Formula  System  Functional  Result
beta-Ga2O3  cobalt incorporated on the gallium sublattice, 4i site, CN = 6 (O), mean d = 2.00 Å  HSE06  nearest-neighbor Co-O distance (charge state +1) 1.83 Å; displacement of Co from the lattice site in charge state +1 0.06 Å; nearest-neighbor Co-O distance (charge state 0) 1.92 Å; displacement of Co from the lattice site in charge state 0 0.09 Å; nearest-neighbor Co-O distance (charge state -1) 2.00 Å; displacement of Co from the lattice site in charge state -1 0.01 Å
B-Nb2O5  cobalt incorporated on the niobium sublattice  DD-RSH-CAM  nearest-neighbor Co-O distance (charge state -3) 2.00 Å; displacement of Co from the lattice site in charge state -3 0.14 Å